Simulation summary

We ran r2SCAN with semicore states on an In atom (bonded to 6 O at 2.08 to 2.39 Å) in amorphous 1:4:1 indium-gallium-zinc oxide (quenched, defect-free, sample ID 8) (remark: such values missed their lab check, which had only other elements; a learned potential made the glass; the sign means little, as η is near 1) and found that its ¹¹⁵In NQCC (C_Q) is -195 MHz. We ran BEEF-vdW on rev-vdW-DF2 geometries on an ordered monolayer of the phosphonic acid C18H39O3P (R-PO(OH)2 → RPO3H* + H*, R = octadecyl, H* on a surface anion) on unmodified RuO2 (110) surface (remark: not checked against measurements; r2SCAN+rVV10's magnetism here may be an artefact; a small difference, which magnifies errors; at one density or more, not every molecule is bonded to the surface; at one density or more, protons moved, so the layer isn't quite the equation's product; at one density or more, without spin, though the layer may be magnetic; at one density or more, a proton has passed between the heads, so the equation gives their average form) and found that its differential reaction energy per molecule from 3.40 to 5.10 molecules/nm² (negative = favorable) is -2.1 eV. When the third transition state in the aqueous cleavage of the Si-C bond of SiF3-CH=CH2 (a cluster model of a low-k film, as made or after a plasma) by F⁻ (3 further explicit waters, etchant at 1 mol/L, associative path; at this point: Si-C breaks and H transfer) is calculated with ωB97M-V/SMD//B3LYP-D4, the Wiberg bond order between the central Si and the leaving C is 0.37, the intrinsic atomic orbital partial charge on the central silicon atom is 1.96 e and the IAO charge q(C) of the leaving atom is -0.59 e. When a tetragonal TiAl3(101) slab in I4/mmm (relaxed 1×1 D0_22 slab (17.4 Å thick, Al-terminated both sides, cut at a 0.87 Å layer gap), one face, topmost Al atom) is calculated with r²SCAN (remark: r2SCAN probably overstates the clean faces' magnetism), the surface-normal shift from the bulk lattice site (positive toward the vacuum, lower of 2 different values) is -0.15 Å, the outward shift from the ideal bulk position, largest of its 2 distinct values is -0.07 Å, the Δr∥ from the bulk site, lowest of 2 distinct values is 0.06 Å, the lateral displacement from the bulk site, the higher of its 2 distinct values is 0.40 Å, the net Bader charge, the lower of its 2 different values is -0.42 e and the QTAIM charge (higher of the 2 different values it takes) is -0.38 e.